Calculated properties

Task: estimate the r2SCAN result for Ti2CaS4 (C2/m).
Answer: closest Ti–S contact distance 2.44 Å and closest Ca–S contact distance 2.79 Å

Q: What does r2SCAN+rVV10 give for FeRhSe2 (P-4m2)?
A: The closest Fe–Se contact distance is 2.45 Å and the closest Rh–Se contact distance is 2.45 Å.

Task: estimate the r2SCAN+rVV10 result for La3SrBa4Te8 (R-3m).
Answer: closest La–Te contact distance 3.27 Å, closest Sr–Te contact distance 3.30 Å and closest Ba–Te contact distance 3.43 Å

Task: estimate the r2SCAN result for Zn2MgY (Fm-3m).
Answer: closest Mg–Zn contact distance 2.94 Å and closest Y–Zn contact distance 2.94 Å

Q: What does r2SCAN give for Cs3Se2O8 (C2)?
A: The closest Se–O contact distance is 1.64 Å and the closest Cs–O contact distance is 3.05 Å.

Task: estimate the r2SCAN result for GaLa2Ge2 (C2/m).
Answer: closest Ga–Ge contact distance 2.49 Å, shortest Ge–Ge bond length 2.49 Å, closest La–Ga contact distance 3.09 Å and closest La–Ge contact distance 3.11 Å

Q: What does r2SCAN+U give for V3CrO8 (Cm)?
A: The closest V–O contact distance is 1.64 Å and the closest Cr–O contact distance is 1.93 Å.

Task: estimate the r2SCAN result for Rh12CoMn3 (P4/mmm).
Answer: closest Co–Rh contact distance 2.64 Å, shortest Rh–Rh bond length 2.64 Å and closest Mn–Rh contact distance 2.68 Å